## La5O2NS4 (C2/m)
r²SCAN results
La root mean square displacement (1D RMSD) at 298 K: 0.078 Å
O root mean square displacement (1D RMSD) at 298 K: 0.089 Å
N root mean square displacement (1D RMSD) at 298 K: 0.088 Å
S root mean square displacement (1D RMSD) at 298 K: 0.091 Å

## ZnB4O7 (Cmcm), at 300 K
r²SCAN results
lattice contribution to the thermal conductivity: 24 W/mK
isotopically pure lattice thermal conductivity: 24 W/mK
lattice thermal conductivity κL for 100 nm grains: 11 W/mK
thermal diffusivity of the lattice: 8.6 mm²/s
isochoric heat capacity Cv: 2.76 MJ/(m³ K)
heat-capacity-weighted anharmonic linewidth (% of frequency): 0.76

## CaPtTeO6 (P312)
r²SCAN results
maximum Pockels coefficient r_max: 0.50 pm/V
maximum electro-optic figure of merit n³r: 5.17 pm/V
largest electro-optic n³r normalised to the permittivity along the field: 0.52 pm/V

## BiRuSe (P21/c), electrons
HSE06 + SOC results
Seebeck coefficient (1e+18 cm⁻³ doping, 600 K): -600 μV K⁻¹
Seebeck coefficient (1e+19 cm⁻³ doping, 600 K): -406 μV K⁻¹
Seebeck coefficient (1e+20 cm⁻³ doping, 600 K): -218 μV K⁻¹
Seebeck coefficient (1e+21 cm⁻³ doping, 600 K): -89 μV K⁻¹